Computed values

Formula  Space group  System  Theory  d_NN(Sn–O) at q = +1 [Å]  Displacement of Sn from the lattice site in charge state +1 [Å]  d_NN(Sn–O) at q = -1 [Å]  Displacement of Sn from the lattice site in charge state -1 [Å]  d_NN(Sn–O) at q = -3 [Å]  Displacement of Sn from the lattice site in charge state -3 [Å]
cubic La2O3  Ia-3, No. 206  substitutional Sn impurity at the La site (Sn(La)), site 8a, first coordination shell 6 × O, average site–O distance 2.45 Å  DD-RSH-CAM  2.14  0.00  2.12  0.43  2.45  0.85